Crystal	Space group	Case	Method	Remark	Average volume per atom [Å3/atom]
Ti-W-Ru-Al compound TiWRu3Al3	Pmm2	-	PET-MAD-S 1.6 (machine-learned potential)	-	14
BaAg2TiSSe3	Cm	-	MACE-MPA-0 (machine-learned potential)	-	27
CdHgSSe	P3m1	(0001) in-plane biaxial strain of -2.4%	DFT-PBEsol	-	26
Ti2TaVN2 (titanium tantalum vanadium nitride)	P4mm	-	PET-OMat-S (machine-learned potential)	-	12
CS2	P42/mnm	(001) in-plane biaxial strain of +2.25%	rVV10	-	26
La2ScAlO6	R-3	-	DFT-HSE06	-	12
CaPt2ZnGe (calcium platinum zinc germanide)	P4/nmm	-	DFT-PBEsol	-	18
V-Mo compound V11Mo	Immm	-	SevenNet-l3i5 (machine-learned potential)	-	14
Ti3MoRu3Co	P4mm	-	DFT (LDA)	doubtful	13
NiPdSi2	Pmc21	-	DFT-PBEsol	-	13
V4WC4N	R-3m	-	DFT-r2SCAN	-	9
MgYAg2	P63/mmc	-	DFT-r2SCAN	-	22